{"formula": "lithium niobate", "sg": "Pm", "case": "Hf_{Nb}, substituted fraction x = 1/6", "xc": "r²SCAN", "a [Å]": 3.923, "b-axis lattice constant [Å]": 3.934, "cell parameter along the c axis [Å]": 4.104, "average distance from the dopant site to its 5 nearest neighbors [Å]": 2.038, "volume change per atom [%]": 1.161}